First-principles data

* Y2SeS2 in Immm: r2SCAN+rVV10 isochoric specific heat at 298 K 0.361 J/(g K)